Crystal, System, Functional, Remark, "Reaction energy with the products still adsorbed, referenced to the separated reactants [eV]"
"amorphous MoO3 with 4.1 OH per nm² (a model of molybdenum's native oxide), carrying the product of O-H* + Mo(NtBu)2(NMe2)2 → O-Mo(NtBu)2(NMe2)* + HNMe2", "reaction Mo(NtBu)2(NMe2)* + H2 → MoH(NtBu)(NHtBu)(NMe2)*, 1.46 nm² cell", rev-vdW-DF2//r2SCAN+rVV10, not checked against measurements; one patch of a glass that a learned potential made, -0.30
clean ruthenium (0001) surface, "reaction [C8H17S]* + RuO4 → [C8H17S]ORuO3* at a full inhibitor layer of 1-octanethiol (bound by OctSH → C8H17S* + ½ H2; 5.7 per nm²), in-plane cell area 1.57 nm²", r2SCAN+rVV10, not checked against measurements; other bonds change too, -2.82